Relaxed structures from a DFT study of interstitial H near the interface of SiO2 on the polar faces of 4H-SiC (model 3)

They can include metastable forms and reference structures, such as a clean host or a free molecule. Learned potentials proposed many of the starting structures, and made any amorphous part.

A periodic cell (C91H9O62Si119, charge +1), relaxed in r2SCAN:
281
Lattice="11.0972 0 0 -0.4268 11.089 0 -0.2774 0.1456 26.3739" pbc="T T T"
C 4.123 4.498 0.596
C 3.27 7.488 0.583
C 0.035 0.054 0.737
C 8.029 0.789 0.66
C 5.027 1.527 0.689
C 1.958 2.186 0.741
C 10.127 3.014 0.717
C 7.133 3.764 0.668
C 1.152 5.223 0.734
C 6.31 6.71 0.747
C 5.506 9.645 0.664
C 9.296 5.969 0.783
C 0.33 8.175 0.781
C 8.507 8.987 0.81
C 2.413 10.411 0.831
Si 3.714 2.752 1.228
Si 9.77 1.266 1.266
Si 6.735 2.027 1.303
Si 0.724 3.499 1.326
Si 8.849 4.244 1.314
Si 5.85 4.984 1.298
Si 2.862 5.741 1.259
Si 8.028 7.206 1.334
Si 5.011 7.942 1.294
Si 4.186 10.886 1.274
Si -0.107 6.458 1.361
Si 2.024 8.661 1.369
Si 10.228 9.447 1.399
Si 7.171 10.185 1.362
Si 1.623 0.546 1.612
C 9.728 1.276 3.19
C 6.726 2.022 3.19
C 3.721 2.762 3.155
C 0.746 3.499 3.219
C 8.853 4.237 3.206
C 5.858 4.981 3.185
C 2.883 5.731 3.169
C -0.099 6.46 3.243
C 8.015 7.218 3.219
C 5.008 7.942 3.188
C 7.163 10.164 3.232
C 4.168 10.888 3.189
C 2.038 8.667 3.253
C 10.175 9.426 3.274
C 1.613 0.544 3.401
Si 6.299 0.299 3.841
Si 8.438 2.51 3.829
Si 5.436 3.256 3.811
Si 2.457 4.001 3.82
Si 7.576 5.476 3.829
Si 4.582 6.216 3.824
Si 6.722 8.432 3.841
Si 3.343 1.048 3.877
Si 0.31 1.794 3.898
Si 10.564 4.737 3.852
Si 1.609 6.944 3.864
Si 9.725 7.697 3.871
Si 3.741 9.169 3.853
Si 0.766 9.887 3.938
Si 8.878 10.653 3.865
C 6.301 0.294 5.735
C 8.437 2.512 5.729
C 5.443 3.256 5.712
C 2.462 4 5.725
C 10.572 4.739 5.747
C 7.578 5.476 5.726
C 4.587 6.217 5.722
C 6.722 8.428 5.735
C 3.74 9.173 5.75
C 3.329 1.045 5.764
C 0.32 1.788 5.778
C 1.611 6.951 5.757
C 9.719 7.695 5.763
C 0.761 9.901 5.811
C 8.869 10.648 5.758
Si 6.724 2.022 6.344
Si 5.866 4.984 6.343
Si 1.611 0.553 6.399
Si 9.713 1.285 6.378
Si 3.742 2.774 6.362
Si 0.758 3.514 6.378
Si 8.864 4.243 6.351
Si 2.888 5.721 6.369
Si -0.095 6.465 6.383
Si 8.008 7.2 6.362
Si 5.015 7.936 6.365
Si 2.041 8.669 6.404
Si 10.143 9.415 6.406
Si 7.157 10.149 6.365
Si 4.172 10.894 6.377
C 6.722 2.019 8.229
C 3.735 2.772 8.247
C 8.872 4.248 8.236
C 5.864 4.985 8.232
C 8.014 7.203 8.249
C 1.607 0.554 8.294
C 9.717 1.28 8.256
C 0.763 3.513 8.27
C 2.884 5.724 8.263
C -0.089 6.475 8.276
C 5.011 7.933 8.257
C 2.036 8.674 8.295
C 10.146 9.419 8.3
C 7.158 10.14 8.255
C 4.164 10.891 8.261
Si 7.157 3.753 8.832
Si 10.99 0.057 8.926
Si 8.009 0.782 8.859
Si 5.005 1.536 8.867
Si 2.042 2.283 8.913
Si 10.148 3.003 8.871
Si 4.154 4.489 8.882
Si 1.181 5.239 8.908
Si 9.3 5.979 8.878
Si 6.309 6.712 8.865
Si 3.308 7.439 8.918
Si 0.33 8.196 8.941
Si 8.444 8.915 8.916
Si 5.446 9.657 8.88
Si 2.459 10.401 8.913
C 8.003 0.77 10.735
C 7.161 3.756 10.699
C 6.317 6.716 10.747
C -0.113 0.065 10.841
C 4.995 1.536 10.755
C 2.045 2.289 10.826
C 10.149 2.994 10.754
C 4.146 4.491 10.78
C 1.175 5.242 10.812
C 9.318 5.984 10.767
C 3.299 7.435 10.833
C 8.455 8.906 10.835
C 5.444 9.651 10.769
C 2.455 10.406 10.811
C 0.336 8.21 10.867
Si 6.722 2.023 11.281
Si 8.88 4.248 11.308
Si 5.875 4.987 11.306
Si 1.607 0.559 11.435
Si 9.668 1.294 11.423
Si 0.74 3.516 11.41
Si 8.024 7.161 11.434
Si 5.024 7.922 11.388
Si 7.155 10.139 11.386
Si 4.171 10.892 11.387
Si 3.761 2.781 11.46
Si 2.871 5.704 11.467
Si -0.086 6.48 11.462
Si 2.049 8.698 11.492
Si 10.149 9.438 11.512
C 6.717 2.003 13.095
C 8.906 4.26 13.134
C 5.857 4.993 13.128
C 1.61 0.592 13.323
C 0.711 3.521 13.299
C 5.029 7.89 13.268
C 7.141 10.116 13.267
C 4.191 10.888 13.276
C 9.616 1.305 13.356
C 3.793 2.788 13.449
C 2.865 5.683 13.434
C -0.062 6.492 13.39
C 8.028 7.116 13.369
C 2.08 8.726 13.44
C 10.156 9.465 13.484
Si 6.323 0.34 13.769
Si 0.244 1.795 13.839
Si 4.63 6.148 13.849
Si 6.742 8.358 13.846
Si 3.364 1.031 13.91
Si 8.286 2.659 13.857
Si 5.648 3.306 13.889
Si 10.514 4.763 13.883
Si 7.539 5.274 13.881
Si 2.392 3.924 14.035
Si 1.65 6.998 14.038
Si 9.716 7.688 14.021
Si 3.854 9.169 13.964
Si 8.781 10.666 13.996
Si 0.805 9.999 14.068
C 7.166 3.735 15.112
O 6.438 0.559 15.392
O 3.432 0.859 15.542
O 0.115 1.845 15.462
O 10.217 4.821 15.522
O 4.828 5.953 15.476
H 9.704 7.653 15.506
O 6.701 8.257 15.478
O 4.22 9.153 15.607
O 8.461 10.687 15.639
O 2.057 3.656 15.687
O 1.783 7.177 15.69
O 1.011 10.26 15.724
H 7.186 3.722 16.196
Si 7.109 11.106 16.441
Si 1.018 2.656 16.512
Si 5.547 8.763 16.492
Si 2.402 0.184 16.582
Si 10.508 4.871 17.103
Si 4.688 6.082 17.055
Si 1.85 6.745 17.241
O 6.301 9.963 17.288
O 1.756 1.489 17.354
O 7.903 1.218 17.455
O 0.008 3.421 17.521
O 0.578 5.862 17.533
O 3.174 5.857 17.534
O 5.202 7.547 17.519
O 5.498 4.864 17.777
O 2.724 10.543 17.809
O 9.306 5.462 18.028
O 1.815 7.842 18.435
H 3.737 3.221 18.77
Si 7.624 1.627 18.96
O 7.002 3.137 19.061
Si 5.81 4.174 19.172
Si 9.614 6.242 19.444
O 10.476 7.634 19.43
Si 2.564 10.485 19.407
O 4.371 3.178 19.508
O 6.544 0.644 19.678
Si 0.879 8.202 19.724
O 9.007 1.606 19.786
O 1.136 9.82 19.831
O 3.826 9.603 19.912
O 8.144 6.615 20.006
O 3.052 0.915 20.067
O 5.927 5.211 20.37
O 10.422 5.154 20.352
O 5.879 7.873 20.542
Si 3.784 2.109 20.833
Si 6.764 6.555 20.826
Si 4.754 8.927 21.054
O 1.324 7.626 21.181
Si 6.305 0.59 21.291
Si 9.069 1.684 21.399
O 5.09 1.636 21.604
O 2.916 3.084 21.724
O 9.396 3.189 21.831
Si 10.347 4.49 21.824
O 5.52 10.183 21.765
O 10.141 0.654 22.004
O 7.615 1.219 21.977
O 3.786 8.121 22.042
O 2.758 5.704 22.087
Si 2.433 7.284 22.315
O 0.683 4.111 22.447
O 7.097 6.355 22.389
Si 2.272 4.273 22.651
O 9.648 5.58 22.762
O 8.734 9.637 23.247
Si 8.264 5.989 23.448
Si 9.503 11.052 23.452
O 1.991 7.607 23.868
O -0.124 11.017 24.11
O 2.722 4.17 24.203
O 8.662 7.281 24.305
O 9.022 0.843 24.446
Si 8.05 8.745 24.418
O 7.803 4.88 24.492
O 6.443 8.615 24.499
O 7.114 2.42 24.649
O 5.294 4.164 24.589
O 5.96 11.097 24.648
O 4.051 6.409 24.735
O 3.956 9.111 24.67
Si 3.927 4.83 25.113
Si 3.156 7.74 25.059
Si 7.586 0.99 25.187
Si 6.762 3.873 25.197
Si 5.381 9.671 25.187
Si 0.824 0.39 25.563
O 1.366 1.965 25.691
O 8.529 9.448 25.781
O 1.748 10.545 25.777
H 4.757 1.654 25.963
H 9.883 3.182 25.993
H 0.819 5.365 26.009
H 6.051 6.855 26.025
H 9.059 6.127 26.069
H 0.053 8.332 26.057

A periodic cell (C91H9O62Si119, charge +1), relaxed in r2SCAN:
281
Lattice="11.0972 0 0 -0.4268 11.089 0 -0.2774 0.1456 26.3739" pbc="T T T"
C 4.121 4.497 0.59
C 3.269 7.487 0.581
C 0.033 0.055 0.735
C 8.026 0.79 0.663
C 5.026 1.528 0.688
C 1.956 2.187 0.74
C 10.126 3.014 0.718
C 7.135 3.767 0.666
C 1.151 5.222 0.733
C 6.309 6.711 0.747
C 5.504 9.646 0.666
C 9.295 5.969 0.783
C 0.329 8.175 0.78
C 8.505 8.986 0.812
C 2.41 10.412 0.827
Si 3.713 2.753 1.223
Si 9.768 1.265 1.263
Si 6.734 2.03 1.3
Si 0.723 3.499 1.324
Si 8.848 4.244 1.312
Si 5.849 4.984 1.293
Si 2.863 5.74 1.254
Si 8.027 7.206 1.332
Si 5.009 7.942 1.291
Si 4.184 10.887 1.27
Si -0.107 6.458 1.357
Si 2.024 8.661 1.364
Si 10.226 9.448 1.395
Si 7.169 10.186 1.361
Si 1.621 0.546 1.607
C 9.728 1.276 3.19
C 6.726 2.023 3.19
C 3.722 2.762 3.155
C 0.746 3.499 3.219
C 8.854 4.237 3.207
C 5.859 4.981 3.184
C 2.884 5.73 3.168
C -0.098 6.46 3.242
C 8.016 7.217 3.22
C 5.009 7.941 3.189
C 7.163 10.164 3.233
C 4.168 10.889 3.188
C 2.038 8.667 3.252
C 10.176 9.427 3.274
C 1.613 0.544 3.399
Si 6.3 0.299 3.838
Si 8.439 2.51 3.827
Si 5.437 3.256 3.809
Si 2.458 4.001 3.817
Si 7.577 5.476 3.827
Si 4.583 6.215 3.821
Si 6.723 8.432 3.839
Si 3.742 9.169 3.85
Si 3.343 1.049 3.873
Si 0.31 1.793 3.895
Si 10.565 4.736 3.85
Si 1.61 6.944 3.86
Si 9.726 7.696 3.869
Si 0.767 9.887 3.934
Si 8.879 10.653 3.863
C 6.303 0.295 5.735
C 8.44 2.511 5.73
C 5.445 3.256 5.713
C 2.465 3.999 5.725
C 10.575 4.739 5.748
C 7.581 5.475 5.727
C 4.59 6.216 5.722
C 6.724 8.428 5.736
C 3.743 9.173 5.749
C 3.332 1.045 5.764
C 0.323 1.787 5.779
C 1.614 6.95 5.756
C 9.722 7.694 5.763
C 0.763 9.901 5.81
C 8.871 10.647 5.759
Si 6.727 2.022 6.343
Si 5.869 4.984 6.341
Si 1.614 0.553 6.395
Si 9.716 1.284 6.376
Si 3.745 2.773 6.36
Si 0.76 3.513 6.376
Si 8.867 4.242 6.35
Si 2.89 5.72 6.366
Si -0.092 6.464 6.38
Si 8.011 7.2 6.36
Si 5.018 7.936 6.362
Si 2.044 8.668 6.4
Si 10.146 9.414 6.403
Si 7.159 10.149 6.363
Si 4.175 10.894 6.374
C 6.728 2.018 8.232
C 3.74 2.771 8.248
C 8.877 4.247 8.238
C 5.869 4.984 8.233
C 8.019 7.201 8.249
C 1.61 0.553 8.295
C 9.722 1.28 8.258
C 0.767 3.512 8.272
C 2.888 5.722 8.263
C -0.085 6.473 8.277
C 5.016 7.933 8.257
C 2.04 8.673 8.294
C 10.15 9.418 8.3
C 7.162 10.141 8.257
C 4.169 10.891 8.261
Si 7.162 3.752 8.832
Si 10.993 0.056 8.924
Si 8.016 0.782 8.861
Si 5.011 1.535 8.865
Si 2.046 2.282 8.91
Si 10.153 3.002 8.873
Si 4.16 4.489 8.88
Si 1.186 5.237 8.907
Si 9.304 5.978 8.877
Si 6.313 6.711 8.864
Si 3.313 7.437 8.913
Si 0.334 8.194 8.937
Si 8.447 8.914 8.914
Si 5.451 9.657 8.879
Si 2.465 10.4 8.907
C 8.013 0.771 10.743
C 7.168 3.755 10.702
C 6.323 6.715 10.748
C -0.109 0.063 10.843
C 5.004 1.535 10.756
C 2.052 2.286 10.827
C 10.156 2.993 10.761
C 4.153 4.49 10.78
C 1.181 5.239 10.817
C 9.323 5.983 10.769
C 3.306 7.433 10.829
C 8.459 8.905 10.834
C 5.449 9.652 10.771
C 2.464 10.403 10.807
C 0.341 8.207 10.866
Si 6.731 2.023 11.285
Si 8.885 4.247 11.311
Si 5.881 4.987 11.307
Si 1.615 0.553 11.423
Si 9.678 1.294 11.433
Si 0.747 3.512 11.412
Si 8.028 7.16 11.434
Si 5.03 7.921 11.387
Si 7.161 10.139 11.387
Si 4.178 10.892 11.386
Si 3.77 2.78 11.454
Si 2.88 5.705 11.464
Si -0.082 6.476 11.461
Si 2.056 8.694 11.48
Si 10.151 9.434 11.506
C 6.728 2.003 13.1
C 8.914 4.259 13.139
C 5.864 4.993 13.129
C 1.62 0.578 13.312
C 0.725 3.513 13.313
C 5.034 7.89 13.268
C 7.148 10.117 13.268
C 4.197 10.891 13.282
C 9.634 1.308 13.386
C 3.803 2.788 13.447
C 2.876 5.688 13.432
C -0.056 6.486 13.393
C 8.032 7.116 13.37
C 2.088 8.721 13.426
C 10.157 9.459 13.48
Si 6.334 0.341 13.777
Si 0.272 1.781 13.843
Si 6.746 8.36 13.849
Si 3.367 1.034 13.892
Si 8.292 2.662 13.871
Si 5.662 3.308 13.894
Si 10.521 4.759 13.884
Si 7.543 5.274 13.886
Si 4.642 6.149 13.864
Si 2.416 3.935 14.017
Si 1.656 6.998 14.036
Si 9.719 7.682 14.021
Si 3.861 9.166 13.959
Si 0.806 9.979 14.031
Si 8.784 10.662 14.007
C 7.172 3.738 15.119
O 6.446 0.56 15.398
O 3.385 0.893 15.547
O 0.261 1.775 15.491
O 10.243 4.778 15.531
O 4.843 5.955 15.481
H 9.708 7.648 15.506
O 6.693 8.264 15.477
O 4.209 9.174 15.606
O 8.464 10.676 15.646
O 2.105 3.68 15.691
O 1.78 7.203 15.679
O 1.01 10.216 15.713
H 7.175 3.734 16.204
Si 1.043 2.739 16.485
Si 5.54 8.761 16.497
Si 7.113 11.106 16.459
Si 2.023 11.159 16.539
Si 10.513 4.894 17.115
Si 4.705 6.062 17.076
Si 1.867 6.765 17.233
O 6.29 9.963 17.29
O 1.763 1.482 17.402
O 7.93 1.203 17.466
O 0.046 3.434 17.531
O 0.59 5.88 17.511
O 3.172 5.873 17.508
O 5.184 7.555 17.514
O 5.517 4.881 17.798
O 2.714 10.526 17.819
O 9.316 5.477 18.03
H 2.088 1.584 18.33
O 1.822 7.871 18.418
Si 7.607 1.667 18.959
O 7.03 3.175 18.996
Si 5.729 4.108 19.196
O 10.499 7.637 19.425
Si 2.576 10.51 19.444
Si 9.616 6.255 19.457
O 4.458 3.168 19.587
O 6.532 0.67 19.67
Si 0.897 8.206 19.725
O 8.993 1.629 19.795
O 1.149 9.83 19.839
O 2.968 1.016 19.895
O 8.164 6.658 20.012
O 3.848 9.679 19.964
O 10.424 5.154 20.348
O 5.97 5.199 20.358
O 5.864 7.851 20.501
Si 3.817 2.19 20.717
Si 6.763 6.538 20.802
Si 4.794 8.926 21.064
O 1.354 7.625 21.169
Si 6.268 0.581 21.281
Si 9.022 1.711 21.408
O 4.933 1.437 21.602
O 2.898 3.053 21.709
Si 10.351 4.5 21.829
O 5.63 10.138 21.756
O 9.393 3.205 21.852
O 10.085 0.661 22.001
O 7.548 1.288 21.97
O 3.803 8.131 22.042
O 2.782 5.697 22.08
Si 2.46 7.272 22.307
O 0.689 4.132 22.445
O 7.1 6.384 22.377
Si 2.291 4.252 22.62
O 9.651 5.603 22.753
O 8.735 9.632 23.252
Si 8.26 5.999 23.433
Si 9.488 11.056 23.448
O 2.002 7.601 23.857
O -0.134 11.034 24.1
O 2.728 4.168 24.187
O 8.654 7.277 24.317
Si 8.047 8.742 24.421
O 9.011 0.838 24.452
O 7.806 4.881 24.476
O 6.44 8.617 24.508
O 5.298 4.168 24.589
O 7.112 2.422 24.657
O 4.057 6.41 24.739
O 3.951 9.113 24.674
O 5.949 11.101 24.654
Si 3.923 4.827 25.099
Si 3.157 7.737 25.052
Si 7.577 0.99 25.188
Si 6.767 3.88 25.189
Si 5.377 9.673 25.187
Si 0.819 0.396 25.554
O 1.362 1.969 25.692
O 8.529 9.447 25.784
O 1.741 10.547 25.774
H 4.757 1.656 25.963
H 9.882 3.184 25.993
H 0.818 5.363 26.008
H 6.05 6.856 26.026
H 9.056 6.127 26.068
H 0.051 8.332 26.056

A periodic cell (C91H9O62Si119, charge -1), relaxed in r2SCAN:
281
Lattice="11.0972 0 0 -0.4268 11.089 0 -0.2774 0.1456 26.3739" pbc="T T T"
C 4.128 4.519 0.632
C 3.27 7.499 0.596
C 0.033 0.064 0.74
C 8.027 0.799 0.663
C 5.024 1.538 0.692
C 1.956 2.196 0.743
C 10.127 3.023 0.722
C 7.129 3.775 0.678
C 1.154 5.234 0.745
C 5.507 9.655 0.676
C 9.296 5.977 0.792
C 6.313 6.719 0.765
C 0.33 8.183 0.787
C 8.507 8.99 0.818
C 2.408 10.421 0.831
Si 3.714 2.768 1.227
Si 9.766 1.272 1.261
Si 6.734 2.037 1.3
Si 0.724 3.51 1.325
Si 8.843 4.251 1.312
Si 5.85 4.993 1.311
Si 2.865 5.755 1.271
Si 8.028 7.213 1.342
Si 5.01 7.951 1.297
Si 4.185 10.894 1.269
Si -0.106 6.466 1.361
Si 2.026 8.669 1.369
Si 10.226 9.457 1.397
Si 7.171 10.194 1.36
Si 1.62 0.556 1.607
C 9.728 1.283 3.193
C 6.725 2.028 3.194
C 3.721 2.768 3.161
C 0.746 3.506 3.223
C 8.854 4.243 3.211
C 5.861 4.988 3.201
C 2.882 5.74 3.183
C -0.098 6.467 3.248
C 8.016 7.223 3.229
C 5.009 7.948 3.198
C 7.165 10.169 3.236
C 4.166 10.895 3.191
C 2.037 8.674 3.259
C 10.176 9.433 3.278
C 1.612 0.55 3.401
Si 6.299 0.304 3.84
Si 8.438 2.515 3.829
Si 5.436 3.262 3.815
Si 2.457 4.008 3.823
Si 7.577 5.481 3.836
Si 4.583 6.222 3.831
Si 6.723 8.438 3.844
Si 3.342 1.054 3.877
Si 0.31 1.799 3.897
Si 10.564 4.742 3.854
Si 1.609 6.952 3.869
Si 9.726 7.703 3.874
Si 3.742 9.175 3.855
Si 0.766 9.894 3.938
Si 8.878 10.659 3.865
C 6.301 0.297 5.736
C 8.437 2.515 5.731
C 5.443 3.259 5.717
C 2.462 4.003 5.729
C 7.58 5.478 5.733
C 4.587 6.22 5.729
C 6.723 8.43 5.739
C 3.329 1.048 5.766
C 0.321 1.791 5.78
C 10.573 4.743 5.75
C 1.611 6.954 5.763
C 9.721 7.698 5.767
C 3.74 9.176 5.753
C 0.762 9.905 5.813
C 8.87 10.651 5.76
Si 6.725 2.024 6.346
Si 5.867 4.986 6.347
Si 1.612 0.556 6.401
Si 9.714 1.287 6.379
Si 3.742 2.776 6.365
Si 0.759 3.517 6.382
Si 8.865 4.245 6.355
Si 2.888 5.723 6.374
Si -0.095 6.467 6.388
Si 8.009 7.203 6.366
Si 5.015 7.939 6.369
Si 2.042 8.672 6.407
Si 10.145 9.418 6.409
Si 7.157 10.151 6.366
Si 4.172 10.897 6.379
C 6.723 2.018 8.228
C 3.736 2.772 8.247
C 8.874 4.248 8.236
C 5.865 4.985 8.233
C 8.016 7.202 8.25
C 1.607 0.554 8.294
C 9.719 1.28 8.255
C 0.764 3.514 8.272
C 2.885 5.723 8.265
C -0.088 6.474 8.278
C 5.012 7.933 8.258
C 2.038 8.674 8.297
C 10.147 9.419 8.3
C 7.159 10.14 8.254
C 4.165 10.892 8.26
Si 7.159 3.752 8.834
Si 10.991 0.057 8.93
Si 8.011 0.782 8.861
Si 5.006 1.536 8.87
Si 2.043 2.283 8.919
Si 10.149 3.003 8.876
Si 4.155 4.488 8.889
Si 1.183 5.238 8.916
Si 9.302 5.979 8.884
Si 6.311 6.711 8.868
Si 3.309 7.437 8.923
Si 0.332 8.194 8.947
Si 8.445 8.914 8.92
Si 5.447 9.657 8.883
Si 2.46 10.401 8.916
C 8.005 0.768 10.731
C 7.164 3.752 10.695
C 6.32 6.712 10.745
C -0.113 0.062 10.838
C 4.996 1.534 10.752
C 2.047 2.286 10.825
C 10.151 2.991 10.753
C 4.147 4.486 10.781
C 1.179 5.239 10.816
C 9.32 5.981 10.768
C 3.301 7.429 10.832
C 8.456 8.902 10.831
C 5.445 9.648 10.764
C 2.457 10.403 10.808
C 0.338 8.206 10.866
Si 6.724 2.02 11.284
Si 8.882 4.244 11.314
Si 5.877 4.982 11.308
Si 1.608 0.556 11.439
Si 9.669 1.291 11.428
Si 0.741 3.513 11.419
Si 8.025 7.157 11.441
Si 5.026 7.917 11.392
Si 7.156 10.136 11.388
Si 4.174 10.89 11.39
Si 3.762 2.776 11.472
Si 2.876 5.698 11.484
Si -0.084 6.475 11.473
Si 2.052 8.693 11.495
Si 10.15 9.434 11.516
C 6.719 1.999 13.09
C 8.908 4.254 13.133
C 5.86 4.985 13.12
C 1.609 0.584 13.314
C 9.616 1.299 13.349
C 0.712 3.515 13.297
C 5.033 7.884 13.26
C 7.143 10.112 13.258
C 4.195 10.885 13.267
C 3.795 2.777 13.449
C 2.873 5.672 13.443
C -0.058 6.483 13.393
C 8.029 7.111 13.367
C 2.085 8.718 13.425
C 10.156 9.458 13.472
Si 6.327 0.335 13.773
Si 0.245 1.789 13.847
Si 3.362 1.018 13.919
Si 8.286 2.654 13.863
Si 5.651 3.3 13.893
Si 10.513 4.753 13.899
Si 7.538 5.263 13.887
Si 4.643 6.143 13.867
Si 6.742 8.356 13.851
Si 1.66 6.992 14.048
Si 9.718 7.683 14.022
Si 3.86 9.165 13.961
Si 8.781 10.66 13.998
Si 2.39 3.905 14.058
Si 0.808 9.988 14.063
C 7.166 3.727 15.11
O 6.459 0.567 15.383
O 3.421 0.821 15.534
O 0.103 1.839 15.455
O 10.193 4.802 15.521
O 4.904 5.965 15.466
H 9.703 7.656 15.504
O 6.705 8.268 15.474
O 4.237 9.164 15.583
O 8.463 10.674 15.626
O 2.052 3.604 15.682
O 1.798 7.187 15.679
O 1.006 10.226 15.699
H 7.169 3.725 16.195
Si 1.024 2.605 16.543
Si 5.548 8.771 16.501
Si 7.125 11.125 16.456
Si 2.411 0.124 16.598
Si 10.517 4.836 17.111
Si 4.762 6.053 17.073
Si 1.903 6.689 17.226
O 1.714 1.396 17.34
O 6.31 9.974 17.274
O 7.959 1.237 17.428
O 3.224 5.807 17.44
O -0.015 3.374 17.509
O 0.628 5.797 17.456
O 5.193 7.563 17.505
O 5.64 4.93 17.781
O 2.743 10.433 17.76
O 9.347 5.458 18.039
O 1.869 7.749 18.431
Si 7.628 1.696 18.933
O 7.103 3.22 18.979
Si 5.763 4.118 19.194
O 10.548 7.583 19.411
Si 2.639 10.417 19.392
O 4.489 3.243 19.524
Si 9.647 6.225 19.468
O 6.56 0.681 19.595
Si 0.946 8.155 19.715
O 9.017 1.632 19.769
O 3.836 9.376 19.795
O 1.176 9.757 19.78
H 2.269 2.79 19.998
O 8.213 6.678 20.027
O 3.236 0.729 20.083
O 6.019 5.238 20.34
O 10.423 5.129 20.386
Si 3.565 2.32 20.61
O 5.95 7.897 20.584
Si 6.808 6.554 20.808
Si 4.778 8.932 21.023
Si 6.156 0.71 21.192
O 1.372 7.594 21.186
Si 9 1.689 21.378
O 4.977 1.713 21.462
O 5.457 10.255 21.67
O 7.534 1.253 21.922
O 9.41 3.165 21.874
Si 10.389 4.446 21.852
O 10.072 0.641 21.988
O 3.157 3.062 22.094
O 3.833 8.135 22.074
O 2.805 5.702 22.167
Si 2.49 7.274 22.315
O 7.156 6.367 22.386
O 0.729 4.097 22.462
Si 2.331 4.247 22.718
O 9.694 5.529 22.826
O 8.735 9.626 23.265
Si 8.296 5.978 23.443
Si 9.479 11.059 23.429
O 2.021 7.616 23.879
O -0.147 11.031 24.107
O 8.683 7.27 24.327
O 2.612 4.314 24.351
Si 8.061 8.728 24.425
O 9.015 0.836 24.459
O 7.776 4.913 24.52
O 6.453 8.615 24.536
O 5.256 4.156 24.632
O 7.117 2.439 24.67
O 3.952 9.142 24.702
O 5.955 11.107 24.668
O 4.122 6.452 24.796
Si 3.908 4.871 25.141
Si 3.172 7.754 25.053
Si 7.581 1.002 25.177
Si 6.74 3.891 25.192
Si 5.387 9.681 25.188
Si 0.814 0.401 25.547
O 1.36 1.973 25.701
O 8.546 9.434 25.794
O 1.733 10.551 25.783
H 4.752 1.669 25.966
H 9.881 3.194 25.997
H 0.837 5.372 26.02
H 6.052 6.859 26.044
H 9.051 6.141 26.078
H 0.056 8.338 26.063
